Calculations on Al substituting for Si in Cu5Si [Cm] (1 in 6) with DFT-PBEsol yield a ΔE_sub of -0.4 eV.